Calculated properties

## the transition state of the gas-phase addition Ta((CH3)3CN)(N(CH3)2)3 + BCl3 → Ta(BCl2NC(CH3)3)(N(CH3)2)3Cl, singlet path, step 2 of 2
ωB97X-D3(BJ) results
B-Cl distance (bond that the reaction breaks): 2.05 Å
B-Cl Mayer bond order (bond that the reaction breaks): 0.75
Ta-Cl distance (bond that the reaction forms): 2.71 Å
Ta-Cl Mayer bond order (bond that the reaction forms): 0.45
B-N distance (bond that the reaction forms): 1.45 Å
B-N Mayer bond order (bond that the reaction forms): 1.13

## TS of the addition reaction WOF<sub>4</sub>(g) + BCl<sub>3</sub>(g) → W(BCl<sub>2</sub>O)ClF<sub>4</sub>(g), reaction path with spin multiplicity 1
ωB97X-D3(BJ) results
B-Cl distance (breaking bond): 1.82 Å
B-Cl Mayer bond order (breaking bond): 1.05
W-Cl distance (forming bond): 2.73 Å
W-Cl Mayer bond order (forming bond): 0.32
B-O distance (forming bond): 2.25 Å
B-O Mayer bond order (forming bond): 0.17